First-principles data

r2SCAN meta-GGA predicts that a neutral oxygen vacancy (Vac_{O}) (site 2 of 2) in tetragonal Ti2VO6 (space group P42/mnm) (36-atom simulation cell) has a net spin magnetisation per cell of 6 Bohr magnetons and a maximum spin magnetic moment on a single atom of 1.413 Bohr magnetons.

optB88-vdW predicts that Mn substituting for Ru in LiLa2RuO6 (space group C2/m) (1 in 4) (remark: not the ground state) has a net spin magnetisation per cell of 11 Bohr magnetons and a maximum spin magnetic moment on a single atom of 2.524 Bohr magnetons.

r2SCAN meta-GGA predicts that a neutral Cd vacancy in Cs2CdS2 (space group Ibam) (50-atom cell) has a net spin magnetisation per cell of 2 Bohr magnetons and a maximum spin magnetic moment on a single atom of 0.262 Bohr magnetons.

HSE06 hybrid DFT gives Cd substituting for In in Cr2InSe4 (space group I41/amd) (1 in 4) a net spin magnetisation per cell of 26.73 Bohr magnetons and a maximum spin magnetic moment on a single atom of 3.402 Bohr magnetons.

r2SCAN+rVV10 gives Cu substituting for Mg in karrooite (MgTi2O5) (space group Cmcm) (1 in 6) a net spin magnetisation per cell of 1 Bohr magnetons and a maximum spin magnetic moment on a single atom of 0.696 Bohr magnetons.

HSE06 hybrid DFT gives a neutral chlorine vacancy (V_{Cl}) in a sheet of AsSeCl (36-atom simulation cell) (remark: doubtful) a net spin magnetisation per cell of 1 Bohr magnetons.

DFT (PBEsol) predicts that gold replacing germanium (Au_{Ge}) in rutile germanium oxide (space group P42/mnm) (1 out of 16) has a net spin magnetisation per cell of 1 Bohr magnetons and a maximum spin magnetic moment on a single atom of 0.409 Bohr magnetons.

HSEsol gives titanium replacing manganese (Ti_{Mn}) in monoclinic ZrMnIr (space group C2/m) (1 out of 12) (remark: doubtful) a net spin magnetisation per cell of 1.801 Bohr magnetons.

PBE0 predicts that tantalum replacing gallium (Ta_{Ga}) in gallium antimonide (doped with 3.7% tantalum) has a net spin magnetisation per cell of 2 Bohr magnetons and a maximum spin magnetic moment on a single atom of 1.195 Bohr magnetons.

r2SCAN meta-GGA gives a neutral zinc vacancy (V_{Zn}) (site 1 of 4) in trigonal Mg3HgZn4Te8 (space group P3m1) (48-atom simulation cell) (remark: doubtful: the moment doesn't fit the electron count, so bands are partly filled on this k-mesh) a net spin magnetisation per cell of 1.535 Bohr magnetons and a maximum spin magnetic moment on a single atom of 0.179 Bohr magnetons.

r2SCAN+D3(BJ) predicts that tin replacing aluminum (Sn_{Al}) in hexagonal BeLa3AlS7 (space group P63) (1 out of 4) has a net spin magnetisation per cell of 1 Bohr magnetons and a maximum spin magnetic moment on a single atom of 0.229 Bohr magnetons.

DFT (PBEsol) gives Bi substituting for S (4-fold site) in AgAlS2 (space group P3m1) (12.5% Bi) (remark: doubtful) a net spin magnetisation per cell of 0.165 Bohr magnetons and a maximum spin magnetic moment on a single atom of 0.039 Bohr magnetons.